Computed values

a mean-field microkinetic model on r2SCAN+rVV10//rev-vdW-DF2 (worse than guessing on published processes) run on thermal ALD of Ru on Ru(0001) from RuH2(PF3)4, then (CH3)2NNH2, doses: 10 Pa for 2 s then 100 Pa for 10 s, with 5 s purges (remark: this model missed its lab check; unlimited, CVD-like growth from an endless supply of gas, with solid C favoured) finished: net Ru GPC at 200 °C = 0.46 atoms/nm²